Simulation summary

LDA on r2SCAN+rVV10 geometries run on slab model of the monoclinic ZrO2 (001) surface (P21/c, free-standing, 6 cation layers), 2×1 cell, bare, doped with 2 Al for Zr and 1 O vacancy per 54 Å² cell, dopants in the second cation layer (remark: not checked against measurements) finished: dissolution energy of α-Al₂O₃ in the host, with monoclinic ZrO2 expelled = 0.894 eV per Al, change in vacuum-level offset upon doping (face nearer the dopants minus far face) = 0.47 eV